Within DD-RSH-CAM, the Na_i defect in CdMg3Te4 [P-43m] (chemically ordered alloy) (remark: the guest may have taken a host atom's site; this charge state isn't settled) is found to have a Na–Te nearest-neighbour bond length for charge -1 of 2.85 Å.